First-principles data

tetragonal Nb₂Sn (I4/mmm); the bands' velocities (r2SCAN, with PBEsol's spin-orbit correction); plasma energy in r2SCAN, with any correction for spin-orbit coupling: 3.94 eV
BaHg2Sn2 (C2/m); the bands' velocities (r2SCAN, with PBEsol's spin-orbit correction); plasma energy in r2SCAN, with any correction for spin-orbit coupling: 2.21 eV
Hf3C2N (P-3m1); the bands' velocities (r2SCAN, with PBEsol's spin-orbit correction); plasma energy in r2SCAN, with any correction for spin-orbit coupling: 5.45 eV
cubic BaHg (Pm-3m); the bands' velocities (r2SCAN, with PBEsol's spin-orbit correction); plasma energy in r2SCAN, with any correction for spin-orbit coupling: 4.54 eV
RhPb2 (I4/mcm); the bands' velocities (r2SCAN, with PBEsol's spin-orbit correction); plasma energy in r2SCAN, with any correction for spin-orbit coupling: 3.70 eV
CuGeAsTe (R3m); the bands' velocities (r2SCAN, with PBEsol's spin-orbit correction); plasma energy in r2SCAN, with any correction for spin-orbit coupling: 2.40 eV
tetragonal B₂BaIr₂ (I4/mmm); the bands' velocities (r2SCAN, with PBEsol's spin-orbit correction); plasma energy in r2SCAN, with any correction for spin-orbit coupling: 3.10 eV
312 MAX phase C₂SnTi₃; the bands' velocities (r2SCAN, with PBEsol's spin-orbit correction); plasma energy in r2SCAN, with any correction for spin-orbit coupling: 3.97 eV
orthorhombic B₄MoTi₃W₂ (Amm2), spin-orbit: if heavy; the bands' velocities (r2SCAN, with PBEsol's spin-orbit correction); plasma energy in r2SCAN, with any correction for spin-orbit coupling: 3.90 eV
tetragonal Be₂Ta₃ (P4/mbm); the bands' velocities (r2SCAN, with PBEsol's spin-orbit correction); plasma energy in r2SCAN, with any correction for spin-orbit coupling: 4.58 eV
tetragonal AlHf₂Nb (P4/mmm), spin-orbit: if heavy; the bands' velocities (r2SCAN, with PBEsol's spin-orbit correction); plasma energy in r2SCAN, with any correction for spin-orbit coupling: 4.48 eV
hexagonal N₃Sc₄Tl (P6₃/mmc); the bands' velocities (r2SCAN, with PBEsol's spin-orbit correction); plasma energy in r2SCAN, with any correction for spin-orbit coupling: 3.69 eV
trigonal Ir₂MgSc₃ (P-3m1), spin-orbit: if heavy; the bands' velocities (r2SCAN, with PBEsol's spin-orbit correction); plasma energy in r2SCAN, with any correction for spin-orbit coupling: 3.25 eV
orthorhombic AlHf₂Si (Amm2); the bands' velocities (r2SCAN, with PBEsol's spin-orbit correction); plasma energy in r2SCAN, with any correction for spin-orbit coupling: 4.21 eV
orthorhombic LuSn₂ (Cmcm); the bands' velocities (r2SCAN, with PBEsol's spin-orbit correction); plasma energy in r2SCAN, with any correction for spin-orbit coupling: 5.27 eV
trigonal Ge₂Te₃ (P-3m1); the bands' velocities (r2SCAN, with PBEsol's spin-orbit correction); plasma energy in r2SCAN, with any correction for spin-orbit coupling: 4.29 eV
rhombohedral C₃Hf₂Mo₂ (R-3m), spin-orbit: if heavy; the bands' velocities (r2SCAN, with PBEsol's spin-orbit correction); plasma energy in r2SCAN, with any correction for spin-orbit coupling: 4.91 eV
orthorhombic BeHfTe (Cmcm); the bands' velocities (r2SCAN, with PBEsol's spin-orbit correction); plasma energy in r2SCAN, with any correction for spin-orbit coupling: 2.98 eV
monoclinic C₂HfZr₂ (C2/c); the bands' velocities (r2SCAN, with PBEsol's spin-orbit correction); plasma energy in r2SCAN, with any correction for spin-orbit coupling: 3.66 eV
orthorhombic OSbSc₂ (Pmmn); the bands' velocities (r2SCAN, with PBEsol's spin-orbit correction); plasma energy in r2SCAN, with any correction for spin-orbit coupling: 3.36 eV
hexagonal HfNi₂Sb (P6₃/mmc); the bands' velocities (r2SCAN, with PBEsol's spin-orbit correction); plasma energy in r2SCAN, with any correction for spin-orbit coupling: 3.32 eV
hexagonal Hf₅NiSb₃ (P6₃/mcm); the bands' velocities (r2SCAN, with PBEsol's spin-orbit correction); plasma energy in r2SCAN, with any correction for spin-orbit coupling: 2.99 eV
hexagonal NiSb₂Zr₆ (P-62m); the bands' velocities (r2SCAN, with PBEsol's spin-orbit correction); plasma energy in r2SCAN, with any correction for spin-orbit coupling: 3.08 eV
orthorhombic HfNTi₂ (Cmmm); the bands' velocities (r2SCAN, with PBEsol's spin-orbit correction); plasma energy in r2SCAN, with any correction for spin-orbit coupling: 3.55 eV
rhombohedral C₂Hf₂Zr (R-3m); the bands' velocities (r2SCAN, with PBEsol's spin-orbit correction); plasma energy in r2SCAN, with any correction for spin-orbit coupling: 3.54 eV
TiTa4W3 (P4/mmm), spin-orbit: if heavy; the bands' velocities (r2SCAN, with PBEsol's spin-orbit correction); plasma energy in r2SCAN, with any correction for spin-orbit coupling: 6.11 eV
trigonal SSb₂Sc₃ (P-3m1); the bands' velocities (r2SCAN, with PBEsol's spin-orbit correction); plasma energy in r2SCAN, with any correction for spin-orbit coupling: 3.22 eV
tetragonal AsGe₂NaPt (I4mm), spin-orbit: if heavy; the bands' velocities (r2SCAN, with PBEsol's spin-orbit correction); plasma energy in r2SCAN, with any correction for spin-orbit coupling: 3.77 eV
orthorhombic Hf₃Sc (Cmcm), spin-orbit: if heavy; the bands' velocities (r2SCAN, with PBEsol's spin-orbit correction); plasma energy in r2SCAN, with any correction for spin-orbit coupling: 3.23 eV
orthorhombic Al₃Hf₂ (Fdd2); the bands' velocities (r2SCAN, with PBEsol's spin-orbit correction); plasma energy in r2SCAN, with any correction for spin-orbit coupling: 3.38 eV
hexagonal BiCHf₂ (P6₃/mmc); the bands' velocities (r2SCAN, with PBEsol's spin-orbit correction); plasma energy in r2SCAN, with any correction for spin-orbit coupling: 5.30 eV
monoclinic GeRh₄Sb₃ (Pm); the bands' velocities (r2SCAN, with PBEsol's spin-orbit correction); plasma energy in r2SCAN, with any correction for spin-orbit coupling: 3.19 eV